r2SCAN predicts that the C-doped Ru (21-30) GB (model 2, interstitial site 1) has a segregation energy normalised per defect of -1.39 eV, a GB energy of 1.19 J/m2, an excess volume ΔV/A of 0.412 Å and a specific grain boundary resistance of 1.051 fΩ m².
PET-MAD (a learned potential, grain ang: 16, relaxed ang: 10) predicts that the S-doped Ru (10-14) GB (model 2, interstitial site 3) has a segregation energy normalised per defect of -1.79 eV and an excess volume ΔV/A of 0.549 Å.
LDA (VASP, on a learned potential's structure, mesh ang: 32) predicts that the S-doped Cu Σ11(113) grain boundary with one loose-site substitution per 2-fold cell has a segregation energy normalised per defect of -0.2 eV and a GB energy of 0.24 J/m2.
r2SCAN (our DFT code, on a learned potential's structure, mesh ang: 32) gives the Mo Σ11(332) GB with a loose-site vacancy a segregation energy normalised per defect of -3.06 eV and a GB energy of 1.956 J/m2.
HSE06 (our DFT code, on a learned potential's structure, coarse mesh) gives a (10-11) grain boundary in Ru with interstitial O at site 2 a segregation energy normalised per defect of -1.29 eV and a GB energy of -0.95 J/m2.
r2SCAN (our DFT code, on a learned potential's structure, mesh ang: 32) predicts that a Σ3(111) boundary in molybdenum containing an interstitial sulfur impurity at site 1 has a segregation energy normalised per defect of -2.29 eV and a GB energy of -0.0500 J/m2.